## H in place of O at the 180° domain wall on (010) in polar orthorhombic (Pca21) HfO2, with the tetragonal pattern kept and the polar layers in register, charge +1, defect at (0.25, 0.25, 0.25) of the non-polar parent's cell, 4-fold O site, one defect per 53 Å² of wall, wall moving with oxygen staying in its cation tetrahedron
PBEsol on r2SCAN+rVV10 geometries results
remark: not checked against measurements
DW migration barrier, defect-free, same wall area: 0.234 eV

## (Sc_Al, V_N) defect pair at the 180° domain wall parallel to (10-10) in hexagonal wurtzite AlN, inversion boundary IDB* with zigzag structure, defect charge state +1, located at (0.333, 0.667, 0) and (-0.333, 0.333, 0) of the paraelectric parent cell, periodic wall area 93 Å² per defect, wall moved without bending
PBEsol on r2SCAN+rVV10 geometries results
remark: not checked against measurements
DW migration barrier, defect-free, same wall area: 2.868 eV

## vacancy of oxygen at the 180-degree domain wall on (010) in polar orthorhombic (Pca21) HfO2, tetragonal mode in phase across the wall, in-register polar layers, +1 charge state, defect position (0.25, 0.75, 0.25) in nonpolar parent cell units, O site of coordination number 3, one defect every 53 Å² of wall, non-crossing wall motion (O within its cation tetrahedron)
r2SCAN on r2SCAN+rVV10 geometries results
remark: not checked against measurements
DW migration barrier, defect-free, same wall area: 0.282 eV

## Mg_Ti at the 180° (100) domain wall in tetragonal PbTiO3, strained to match SrTiO3 in a and b, defect carrying charge -2 at (0.5, 0.5, 0.5) in units of the non-polar parent's lattice vectors, sheet density of one defect per 65 Å² of wall, wall translated with a flat profile
r2SCAN+rVV10 results
remark: not checked against measurements
DW migration barrier, defect-free, same wall area: 0.317 eV

## W(Hf) substitutional point defect at the 180° domain wall with (010) wall plane in FE orthorhombic Pca2_1 HfO2, tetragonal mode in antiphase across the wall, in-register polar layers (Pbca-like), +2 charge state, defect position (0, 0, 0) in nonpolar parent cell units, one defect every 53 Å² of wall, wall motion via oxygen crossing the cation layer
LDA on r2SCAN+rVV10 geometries results
remark: not checked against measurements
DW migration barrier, defect-free, same wall area: 0.840 eV

## Al in place of Hf paired with a vacancy of O at the 180° domain wall on (010) in polar orthorhombic (Pca21) HfO2, with the tetragonal pattern kept and the polar layers in register, charge +1, defect at (0, 0, 0) and (0.25, -0.25, 0.25) of the non-polar parent's cell, 3-fold O site, one defect per 53 Å² of wall, wall moving with oxygen staying in its cation tetrahedron
HSE06 on r2SCAN+rVV10 geometries results
remark: not checked against measurements
DW migration barrier, defect-free, same wall area: 0.254 eV

## La in place of Hf paired with a vacancy of O at the 180° domain wall on (100) in polar orthorhombic (Pca21) Hf0.5Zr0.5O2, with the tetragonal pattern reversed and the polar layers in register, cations ordered in planes that alternate along c, charge +1, defect at (0, 0, 0) and (-0.25, -0.25, 0.25) of the non-polar parent's cell, 3-fold O site, one defect per 51 Å² of wall, wall moving with oxygen crossing the cation plane
r2SCAN+rVV10 results
remark: not checked against measurements
DW migration barrier, defect-free, same wall area: 0.112 eV

## Ti(Hf) substitutional point defect at the 180° domain wall with (100) wall plane in FE orthorhombic Pca2_1 HfO2, wall without tetragonal-mode reversal or polar-layer shift, moving with O kept inside its cation tetrahedron, one q = 0 defect per 51 Å² of wall, located at (0, 0, 0) in the non-polar parent cell
PBEsol on r2SCAN+rVV10 geometries results
remark: not checked against measurements; depends on the cell's width
DW migration barrier, defect-free, same wall area: 0.321 eV

## Si_Hf–V_O complex at the 180° (010) domain wall in orthorhombic Pca2_1 Hf0.5Zr0.5O2, for a complex in the 0 charge state at (0, 0, 0) and (0.25, -0.25, 0.25) of the nonpolar parent cell, one per 53 Å² of wall, 3-fold oxygen site, cation layers alternating along c, tetragonal distortion inverted, polar layers in registry, Pbca-like wall advancing as O moves through the cation plane
HSE06 on r2SCAN+rVV10 geometries results
remark: not checked against measurements
DW migration barrier, defect-free, same wall area: 0.849 eV

## Y in place of Hf paired with a vacancy of O at the 180° domain wall on (100) in polar orthorhombic (Pca21) Hf0.5Zr0.5O2, with the tetragonal pattern reversed and the polar layers in register, cations ordered in planes that alternate along c, charge +1, defect at (0, 0, 0) and (-0.25, -0.25, -0.25) of the non-polar parent's cell, 3-fold O site, one defect per 51 Å² of wall, wall moving with oxygen crossing the cation plane
r2SCAN+rVV10 results
remark: not checked against measurements
DW migration barrier, defect-free, same wall area: 0.112 eV

## H substituting for O at the 180° domain wall on (21-30) in wurtzite ZnO, IDB* domain wall, kink-to-kink distance 2½ cells, step carried by the kinks already present, charge state q = +1, planar defect density of 1 per 89 Å² of wall
r2SCAN+rVV10 results
remark: not checked against measurements
DW migration barrier, defect-free, same wall area: 0.491 eV

## N(O) substitutional point defect at the 180° domain wall with (010) wall plane in FE orthorhombic Pca2_1 HfO2, tetragonal mode in phase across the wall, in-register polar layers, -1 charge state, defect position (0.25, 0.25, 0.25) in nonpolar parent cell units, O site of coordination number 4, one defect every 53 Å² of wall, non-crossing wall motion (O within its cation tetrahedron)
PBEsol on r2SCAN+rVV10 geometries results
remark: not checked against measurements
DW migration barrier, defect-free, same wall area: 0.234 eV

## vacancy of oxygen at the 180-degree domain wall on (010) in polar orthorhombic (Pca21) Hf0.5Zr0.5O2, same sign of tetragonal distortion in both domains, no polar-layer offset, cations layered along [001], defect of charge +2 at fractional coordinates (0.25, 0.25, 0.25) of the paraelectric parent, 4-coordinated oxygen site, wall area 53 Å² per defect, oxygen stays within its cation tetrahedron as the wall moves
r2SCAN+rVV10 results
remark: not checked against measurements
DW migration barrier, defect-free, same wall area: 0.141 eV

## F_O defect at the (11-20) 180° domain wall in R3c LiNbO3, Y-type wall, q = +1, defect at (0.25, 0.625, 0.875) in the rhombohedral cell of the paraelectric parent, 82 Å² of wall per defect
HSE06 on r2SCAN+rVV10 geometries results
remark: not checked against measurements
DW migration barrier, defect-free, same wall area: 0.219 eV

## aluminum vacancy point defect sitting on the 180° wall between polar domains, wall plane (21-30), in AlN with the wurtzite (B4) structure, IDB* domain wall, kink-to-kink distance 2½ cells, step carried by the kinks already present, charge state q = -3, planar defect density of 1 per 82 Å² of wall
HSE06 on r2SCAN+rVV10 geometries results
remark: not checked against measurements
DW migration barrier, defect-free, same wall area: 1.011 eV

## Hf substituting for Al at the 180° domain wall on (21-30) in wurtzite AlN, +2% biaxial basal-plane strain, IDB* whose step shifts kinks spaced 2½ cells apart, defect in charge state +1, 82 Å² of boundary per defect
HSE06 on r2SCAN+rVV10 geometries results
remark: not checked against measurements
DW migration barrier, defect-free, same wall area: 0.824 eV

## Y_Zr–V_O complex at the 180° (100) domain wall in orthorhombic Pca2_1 ZrO2, same tetragonal distortion in both domains, no polar-layer offset, q = +1, complex at nonpolar parent coordinates (0, 0, 0) and (0.25, -0.25, 0.25), 3-coordinate O site, 51 Å² of DW per complex, DW motion without O leaving its cation tetrahedron
r2SCAN on r2SCAN+rVV10 geometries results
remark: not checked against measurements; depends on the cell's width
DW migration barrier, defect-free, same wall area: 0.182 eV

## oxygen vacancy point defect sitting on the 180° wall between polar domains, wall plane (21-30), in ZnO with the wurtzite (B4) structure, IDB* domain wall, kink-to-kink distance 2½ cells, step carried by the kinks already present, charge state q = +2, planar defect density of 1 per 89 Å² of wall
LDA on r2SCAN+rVV10 geometries results
remark: not checked against measurements
DW migration barrier, defect-free, same wall area: 0.524 eV

## Al in place of Zr paired with a vacancy of O at the 180° domain wall on (010) in polar orthorhombic (Pca21) ZrO2, with the tetragonal pattern reversed and the polar layers in register, which is locally Pbca, charge +1, defect at (0, 0, 0) and (-0.25, -0.25, 0.25) of the non-polar parent's cell, 3-fold O site, one defect per 54 Å² of wall, wall moving with oxygen crossing the cation plane
HSE06 on r2SCAN+rVV10 geometries results
remark: not checked against measurements
DW migration barrier, defect-free, same wall area: 0.768 eV

## Ca_Li defect at the (11-20) 180° domain wall in R3c LiNbO3, Y-type wall, q = +1, defect at (0.25, 0.25, 0.25) in the rhombohedral cell of the paraelectric parent, 82 Å² of wall per defect
r2SCAN+rVV10 results
remark: not checked against measurements
DW migration barrier, defect-free, same wall area: 0.212 eV

## V_Al–O_N defect pair at the 180° domain wall on the (10-10) plane of wurtzite AlN, inversion boundary IDB* with zigzag structure, defect charge state -2, located at (0.333, 0.667, 0) and (-0.333, 0.333, 0) of the paraelectric parent cell, periodic wall area 93 Å² per defect, wall moved without bending
r2SCAN on r2SCAN+rVV10 geometries results
remark: not checked against measurements
DW migration barrier, defect-free, same wall area: 3.110 eV

## Sr(Hf) substitutional point defect at the 180° domain wall with (100) wall plane in FE orthorhombic Pca2_1 HfO2, wall without tetragonal-mode reversal or polar-layer shift, moving with O kept inside its cation tetrahedron, one q = -2 defect per 51 Å² of wall, located at (0, 0, 0) in the non-polar parent cell
r2SCAN+rVV10 results
remark: not checked against measurements; depends on the cell's width
DW migration barrier, defect-free, same wall area: 0.308 eV

## Hf substituting for Ga at the 180° domain wall on (21-30) in wurtzite GaN, IDB* domain wall, kink-to-kink distance 2½ cells, step carried by the kinks already present, charge state q = +1, planar defect density of 1 per 87 Å² of wall
r2SCAN on r2SCAN+rVV10 geometries results
remark: not checked against measurements
DW migration barrier, defect-free, same wall area: 1.135 eV

## La_Hf–V_O complex at the 180° (010) domain wall in orthorhombic Pca2_1 HfO2, with the tetragonal pattern reversed and the polar layers in register, which is locally Pbca, charge +1, defect at (0, 0, 0) and (0.25, -0.25, -0.25) of the non-polar parent's cell, 3-fold O site, one defect per 53 Å² of wall, wall moving with oxygen staying in its cation tetrahedron
HSE06 on r2SCAN+rVV10 geometries results
remark: not checked against measurements
DW migration barrier, defect-free, same wall area: 1.934 eV

## Co substituting for Zn at the 180° domain wall on (21-30) in wurtzite ZnO, IDB* domain wall, kink-to-kink distance 2½ cells, step carried by the kinks already present, charge state q = 0, planar defect density of 1 per 89 Å² of wall
PBEsol on r2SCAN+rVV10 geometries results
remark: not checked against measurements
DW migration barrier, defect-free, same wall area: 0.482 eV

## Ta substituting for Al at the 180° domain wall on (11-20) in wurtzite AlN, armchair inversion domain wall, charge state q = +2, areal defect density 1/(107 Å²), flat-wall motion
LDA on r2SCAN+rVV10 geometries results
remark: not checked against measurements
DW migration barrier, defect-free, same wall area: 1.946 eV

## Nb(Hf) substitutional point defect at the 180° domain wall with (100) wall plane in FE orthorhombic Pca2_1 HfO2, wall without tetragonal-mode reversal or polar-layer shift, moving with O kept inside its cation tetrahedron, one q = +1 defect per 51 Å² of wall, located at (0, 0, 0) in the non-polar parent cell
r2SCAN on r2SCAN+rVV10 geometries results
remark: not checked against measurements; depends on the cell's width
DW migration barrier, defect-free, same wall area: 0.321 eV

## Li in place of Zn at the 180° domain wall on (10-10) in wurtzite ZnO, the zigzag inversion boundary IDB*, charge -1, one defect per 101 Å² of wall, wall moving held flat
r2SCAN on r2SCAN+rVV10 geometries results
remark: not checked against measurements
DW migration barrier, defect-free, same wall area: 1.477 eV

## Mg substituting for Al at the 180° domain wall on (10-10) in wurtzite AlN, IDB* (zigzag) domain wall, total defect charge q = -1, one per 93 Å² of wall area, no bowing or kinks during wall motion
r2SCAN+rVV10 results
remark: not checked against measurements
DW migration barrier, defect-free, same wall area: 3.109 eV

## Sr substituting for Al at the 180° domain wall on (11-20) in wurtzite AlN, armchair inversion domain wall, charge state q = -1, areal defect density 1/(107 Å²), flat-wall motion
HSE06 on r2SCAN+rVV10 geometries results
remark: not checked against measurements
DW migration barrier, defect-free, same wall area: 2.017 eV

## Ta(Hf) substitutional point defect at the 180° domain wall with (010) wall plane in FE orthorhombic Pca2_1 HfO2, wall without tetragonal-mode reversal or polar-layer shift, moving with O kept inside its cation tetrahedron, one q = +1 defect per 53 Å² of wall, located at (0, 0, 0) in the non-polar parent cell
r2SCAN on r2SCAN+rVV10 geometries results
remark: not checked against measurements
DW migration barrier, defect-free, same wall area: 0.282 eV

## Ca_Ba at the 180° (100) domain wall in tetragonal BaTiO3, strained to match SrTiO3 in a and b, defect carrying charge 0 at (0, 0, 0) in units of the non-polar parent's lattice vectors, sheet density of one defect per 65 Å² of wall, wall translated with a flat profile
r2SCAN+rVV10 results
remark: not checked against measurements
DW migration barrier, defect-free, same wall area: 0.296 eV